## indium aluminum phosphide (InAlP2) in P-4m2, magnesium at an interstitial site (Mg_{i})
DFT-HSE06 results
distance from the Mg atom to its nearest neighbour, P (charge +2): 2.44 Å